Simulation summary

Crystal  Symmetry  Functional  Result  observed
orthorhombic ordered Zr₀.₅Ti₀.₅O₂  Pnc2  r2SCAN meta-GGA  ρ 4.95 g cm⁻³; E_hull (compound itself excluded from the hull) 35 meV/atom; atomisation energy per atom 7.12 eV/atom  Zr0.5Ti0.5O2 (orthorhombic, Pbcn): density 5.15 g/cm³ (theoretical density from unit cell)
rhombohedral potassium beryllium phosphide K₄BeP₂  R3̄m  r2SCAN+rVV10  ρ 1.71 g cm⁻³; E_hull (compound itself excluded from the hull) -55 meV/atom; atomisation energy per atom 2.61 eV/atom  -
Pd2As  Cmc21  r2SCAN meta-GGA  ρ 10.18 g cm⁻³; E_hull (compound itself excluded from the hull) 1 meV/atom; atomisation energy per atom 4.06 eV/atom; D(EF) 0.28 per eV per atom  Pd2As (α): density 10.54 g/cm³ (X-ray density)
tetragonal molybdenum manganese boride Mo₂MnB₂  P4/mbm  r2SCAN meta-GGA  ρ 8.36 g cm⁻³; E_hull (compound itself excluded from the hull) -64 meV/atom; atomisation energy per atom 5.87 eV/atom; D(EF) 0.33 per eV per atom  -
rhombohedral strontium zinc gallium sulfide Sr₂ZnGaS  R3m  r2SCAN meta-GGA  ρ 4.29 g cm⁻³; E_hull (compound itself excluded from the hull) 47 meV/atom; atomisation energy per atom 3.37 eV/atom; D(EF) 0.40 per eV per atom  -
monoclinic lead lanthanum aluminum sulfide PbLaAlS₄  P2₁  r2SCAN meta-GGA  ρ 4.83 g cm⁻³; atomisation energy per atom 4.69 eV/atom  -
BaGe3  P63/mmc  r2SCAN+rVV10  ρ 5.78 g cm⁻³; E_hull (compound itself excluded from the hull) 65 meV/atom; atomisation energy per atom 4.02 eV/atom; D(EF) 0.33 per eV per atom  -
monoclinic AcSb₂O₄I  C2/m  r2SCAN+rVV10  ρ 6.73 g cm⁻³; atomisation energy per atom 4.80 eV/atom  -
tetragonal barium gold antimonide BaAu₂Sb₂  P4/nmm  r2SCAN meta-GGA  ρ 9.57 g cm⁻³; E_hull (compound itself excluded from the hull) -4 meV/atom; atomisation energy per atom 3.46 eV/atom; D(EF) 0.43 per eV per atom  -
rhombohedral thallium iodate  R3m  r2SCAN meta-GGA  ρ 6.79 g cm⁻³; E_hull (compound itself excluded from the hull) -8 meV/atom; atomisation energy per atom 2.93 eV/atom  density 6.8 g/cm³ (trigonal)
orthorhombic calcium disilicide  Cmmm  r2SCAN meta-GGA  ρ 2.57 g cm⁻³; E_hull (compound itself excluded from the hull) 85 meV/atom; atomisation energy per atom 4.15 eV/atom; D(EF) 0.35 per eV per atom  CaSi2 (R-3m): density 2.5 g/cm³ (298 K)
orthorhombic potassium palladium hydride KPdH₂  Cmcm  r2SCAN+rVV10  ρ 3.73 g cm⁻³; E_hull (compound itself excluded from the hull) 92 meV/atom; atomisation energy per atom 2.72 eV/atom; D(EF) 0.38 per eV per atom  -
tetragonal beryllium thorium fluoride Be₂ThF₈  I4̄m2  r2SCAN meta-GGA  ρ 4.51 g cm⁻³; E_hull (compound itself excluded from the hull) 56 meV/atom; atomisation energy per atom 5.74 eV/atom  -
monoclinic scandium titanium tantalum oxide ScTiTaO₆  C2/m  r2SCAN meta-GGA  ρ 6.00 g cm⁻³; E_hull (compound itself excluded from the hull) 32 meV/atom; atomisation energy per atom 7.14 eV/atom  -
YSi  Pnma  r2SCAN meta-GGA  ρ 3.93 g cm⁻³; E_hull (compound itself excluded from the hull) 117 meV/atom; atomisation energy per atom 5.18 eV/atom; D(EF) 0.28 per eV per atom  YSi (BCr type, Cmcm): density 4.54 g/cm³
CsAc2CuS4  Cmcm  r2SCAN meta-GGA  ρ 5.48 g cm⁻³; E_hull (compound itself excluded from the hull) 2 meV/atom; atomisation energy per atom 4.86 eV/atom  -